formula, case, functional, remark, energy of the transition state relative to the neutral passivated site alone and a hole at the valence edge of 4H-SiC [eV], energy of the final state relative to the neutral passivated site alone and a hole at the valence edge of 4H-SiC [eV]
"threefold-coordinated Si atom with one dangling bond and three C neighbours, near the interface between SiO₂ and 4H-SiC(11-20)", "0.8 Å into the 4H-SiC from interface 2, total charge +1, reaction: Si-H → bare Si + H in a nearby bond", r2SCAN meta-GGA, one path at one site in one model; the same calculation in HSE06 missed its lab check, 2.63, 2.29